Simulation summary

Ge1 O2 Zn1 (Cmc2_1, #36)
functional: PBEsol
E_form: -1.25 eV atom⁻¹

Mg2 O4 S1 (P2/c, #13)
functional: PBEsol
remark: doubtful: it includes the strain energy of another functional's geometry
E_form: -1.60 eV atom⁻¹

Cs1 F5 Ni1 Pt1 (Imma, #74)
functional: PBE+U
E_form: -2.18 eV atom⁻¹

Ag4 C1 O6 Si1 (C2, #5)
functional: PBEsol
remark: doubtful: it includes the strain energy of another functional's geometry
E_form: -0.84 eV atom⁻¹

Cu1 P1 Se2 (R3m, #160)
functional: SevenNet-0 (machine-learned potential)
E_form: 0.03 eV atom⁻¹

C2 Si3 (R3m, #160)
functional: PBE
E_form: 0.45 eV atom⁻¹

ScInN2 (C2/m)
functional: PET-OMAD-S (machine-learned potential)
E_form: -0.91 eV atom⁻¹

Co2 Ir1 Pd2 Si5 (P4mm, #99)
functional: PBEsol
E_form: -0.41 eV atom⁻¹